First-principles data

| Compound | Symmetry | System | Functional | Remark | Result |
|---|---|---|---|---|---|
| 4H-SiC | P63mc | P on Si's site next to a vacancy of Si, 4H polytype, charge -3, on the Si site with 4 C at 1.88 to 1.89 Å and the Si site with 4 C at 1.89 to 1.90 Å | r2SCAN meta-GGA | such values missed their lab check | C 1s binding energy shift relative to defect-free bulk in the initial-state approximation (single atom 1.2 Å from the defect centre) -1.96 eV; C 1s binding energy shift relative to defect-free bulk in the initial-state approximation (single atom 2.1 Å from the defect centre) -0.70 eV; C 1s binding-energy shift from the defect-free crystal in the initial-state approximation (average of 2 atoms 2.6 Å from the defect center) -2.89 eV; Si 2p binding-energy shift from the defect-free crystal in the initial-state approximation (average of 2 atoms 2.6 Å from the defect center) -1.23 eV; Si 2p binding-energy shift from the defect-free crystal in the initial-state approximation (average of 2 atoms 2.7 Å from the defect center) -1.50 eV; C 1s binding-energy shift from the defect-free crystal in the initial-state approximation (average of 2 atoms 3.0 Å from the defect center) -0.28 eV |
| diamond (carbon) | - | substitutional nitrogen impurity neighboring a substitutional silicon impurity, net charge +1 e | r2SCAN meta-GGA | such values missed their lab check | C 1s binding-energy shift from the defect-free crystal in the initial-state approximation (average of 3 atoms 1.9 Å from the defect center) 2.29 eV; C 1s binding-energy shift from the defect-free crystal in the initial-state approximation (average of 3 atoms 2.1 Å from the defect center) -0.34 eV; C 1s binding-energy shift from the defect-free crystal in the initial-state approximation (average of 6 atoms 2.6 Å from the defect center) 1.06 eV; C 1s binding-energy shift from the defect-free crystal in the initial-state approximation (average of 3 atoms 3.1 Å from the defect center) 0.91 eV |